Computed values

| Crystal | Theory | Length of the breaking C-F bond in the transition state [angstrom] | Rigid-slab imaginary frequency at the first-order saddle point, given as a positive number [cm-1] | Transition-state net Bader charge of the adsorbate [e] | ZPE correction to Ea,fwd [eV] |
|---|---|---|---|---|---|
| CF4* → CF3* + F* on Ir(100) | rev-vdW-DF2 | 2.36 | 103 | -0.44 | -0.09 |